Calculated properties

Calculations on Cd₂SSe in P3m1, trigonal (uniaxial [0001] strain of +3%, laterally clamped) with Stillinger-Weber (force field) yield a ΔE vs. the undeformed cell of 7.962 meV per atom and a uniaxial stress (+ tensile, − compressive) of 3.193 GPa. With PBE, we obtain for Hf₂Ti₂NbN₅ in R3m, rhombohedral a calculated electronic band gap of 0.00 eV. With vdW-DF-C09, we obtain for PbTiO3 in P4mm (+3.6% biaxial strain in the (001) plane) a lowest Γ-point phonon frequency excluding acoustic modes (imaginary reported as negative) of -209.8 1/cm. Calculations on Ba2ZrTiO6 in P4/mmm with PBEsol yield a V/N of 13.7 A^3/atom.